Q: What does HSE06 give for AgZnInTe3 in Cm?
A: The calculated direct gap Eg^dir is 0.97 eV, the D_calc is 5.73 g/cm^3 and the energy above the convex hull of competing phases is 15 meV per atom.